Calculated properties

## CrLiRb2I6 in P-3m1
DFT (r2SCAN) results
max. atomic spin moment ms: 3.199 Bohr magnetons

## MnCo3Ge2O8 in Imma
DFT (r2SCAN) results
max. atomic spin moment ms: 4.500 Bohr magnetons